Computed values

The reaction O-Sn(OMe)3* + NH3 → O-Sn(NH2)(OMe)2* + MeOH (co-reactant's ligand exchange; following O-H* + Sn(OMe)4 → O-Sn(OMe)3* + MeOH; the grafted Sn is bonded to one O and one OH of the surface) on α-cristobalite SiO2(101) with 4.9 single silanols per nm² (1.63 nm² cell) was studied in transition-state theory on HSE06-D3(BJ)//r²SCAN+rVV10 with a CCSD(T) cluster correction (remark: r2SCAN+rVV10 missed its lab check on barriers; the products lie above the transition state), where its log10 of the reaction rate per free site (s⁻¹) from the gas phase at 1 Torr and 300 °C equals 4.7, its log10 of the reaction rate per free site (s⁻¹) from the gas phase at 1 Torr and 400 °C equals 4.2, its log10 of the rate constant (s⁻¹) for reaction from the adsorbed state at 100 °C equals 4.5, its log10 of the rate constant (s⁻¹) for reaction from the adsorbed state at 200 °C equals 6.3, its log10 of the rate constant (s⁻¹) for reaction from the adsorbed state at 300 °C equals 7.5 and its log10 of the rate constant (s⁻¹) for reaction from the adsorbed state at 400 °C equals 8.3. Within transition-state theory on RPBE//r²SCAN+rVV10, the etch step (*Ge)3Ge(CH3) + HCl(g) → (*Ge)2GeCl(CH3) + *GeH (HCl breaking the Ge-Ge back bond) on Ge(111) with every top Ge atom bearing a single H (simulation cell with a 1.25 nm² cross-section parallel to the surface) (remark: r2SCAN+rVV10 missed its lab check on barriers; a lower path may exist) is found to have a log10 of the reaction rate per free site (s⁻¹) from the gas at 1 Torr and 25 °C of -32.0, a log10 of the reaction rate per free site (s⁻¹) from the gas at 1 Torr and 250 °C of -17.1 and a log10 of the reaction rate per free site (s⁻¹) from the gas at 1 Torr and 600 °C of -9.0. Within transition-state theory on RPBE//r²SCAN+rVV10, the etch step (*Si)GeH2(OH) + H(g) → *Si• + GeH3(OH)(g) (H• breaking the last Ge-Si back bond, from the Ge side) on Si(111), with one H on each top Si atom (1.15 nm² cell) (remark: r2SCAN+rVV10 missed its lab check on barriers; a lower path may exist; for an etchant aimed at that atom, though a free one may go elsewhere; semilocal DFT tends to lower or remove radicals' barriers) is found to have a log10 of the reaction rate per free site in s⁻¹ from the gas phase at 1 Torr and 25 °C of 2.7, a log10 of the reaction rate per free site in s⁻¹ from the gas phase at 1 Torr and 250 °C of 3.8 and a log10 of the reaction rate per free site in s⁻¹ from the gas phase at 1 Torr and 600 °C of 4.5. The etch step (*N)3SiF + H(g) → (*N)2SiHF + *N• (H• breaking the Si-N back bond, from the Si side) on a-Si₃N₄ with coverages of 4.3 nm⁻² for F and 4.3 nm⁻² for NH (initial-state d(Si–F) = 1.58 Å, d(Si–N) = 1.73, 1.77, 1.80 Å, broken bond 1.80 Å, 1.16 nm² surface cell) was studied in transition-state theory on HSE06-D3(BJ)//r²SCAN+rVV10 (remark: this method missed its lab check on barriers; a lower path may exist; its edge-sharing tetrahedra may be unusually reactive; one patch of a glass that a learned potential made; one site of one small amorphous model; semilocal DFT tends to lower or remove radicals' barriers; the surface is metastable, as it has a lower form), where its log10 of the reaction rate per free site in s⁻¹ from the gas phase at 1 Torr and 25 °C equals -5.5, its log10 of the reaction rate per free site in s⁻¹ from the gas phase at 1 Torr and 250 °C equals -1.0 and its log10 of the reaction rate per free site in s⁻¹ from the gas phase at 1 Torr and 600 °C equals 1.3.